formula	symmetry	theory	result
PtAuZn2	P4/mmm	r²SCAN	resistivity–mean free path product along the worst axis 11.7 ×10⁻¹⁶ Ω m²
Pt7InGe2Bi2	I4/mmm	r²SCAN	resistivity–mean free path product along the worst axis 27.1 ×10⁻¹⁶ Ω m²
Mn2O6SrY	Pmn2_1	r2SCAN+U	resistivity–mean free path product along the worst axis 40.6 ×10⁻¹⁶ Ω m²; spin polarization P of the electric current 100 %
Ag2F9FeRb3	P-3m1	r2SCAN+U	resistivity–mean free path product along the worst axis 198 ×10⁻¹⁶ Ω m²; spin polarization P of the electric current 100 %
Ca4Ge3Ni4	Cmcm	r²SCAN	resistivity–mean free path product along the worst axis 184 ×10⁻¹⁶ Ω m²
Y2ZnIn3	Pmm2	r²SCAN	resistivity–mean free path product along the worst axis 22.7 ×10⁻¹⁶ Ω m²
InNi5Sb	P4/mmm	r²SCAN	resistivity–mean free path product along the worst axis 31.0 ×10⁻¹⁶ Ω m²
BaCuNiP2	I-4m2	r²SCAN	resistivity–mean free path product along the worst axis 29.1 ×10⁻¹⁶ Ω m²
Ti8Ta2Rh	C2/m	r²SCAN	resistivity–mean free path product along the worst axis 20.2 ×10⁻¹⁶ Ω m²
CaNi4Si6	I-42m	r²SCAN	resistivity–mean free path product along the worst axis 27.3 ×10⁻¹⁶ Ω m²
corundum-type S3Yb2	-	r²SCAN	resistivity–mean free path product along the worst axis 278 ×10⁻¹⁶ Ω m²
AsFeGeO	P4/nmm	r2SCAN+rVV10	resistivity–mean free path product along the worst axis 896 ×10⁻¹⁶ Ω m²
Ag2Ba3In3	Cmcm	r²SCAN	resistivity–mean free path product along the worst axis 34.6 ×10⁻¹⁶ Ω m²
Au7Cu3Pd	P3m1	r²SCAN	resistivity–mean free path product along the worst axis 15.9 ×10⁻¹⁶ Ω m²
Ba4GaSb4	P4_2/nmc	r2SCAN+rVV10	resistivity–mean free path product along the worst axis 48.4 ×10⁻¹⁶ Ω m²
LaNi2Si2Y	P-3m1	r²SCAN	resistivity–mean free path product along the worst axis 20.2 ×10⁻¹⁶ Ω m²